Within GW (G0W0 from r²SCAN), MoO$_3$ in Cmcm (+2% uniaxial strain along [100], other dimensions held) is found to have a theoretical band gap of 0.7 eV. In the lab, unstrained MoO3 (Pnma) shows a band gap of 2.9 eV (crystalline).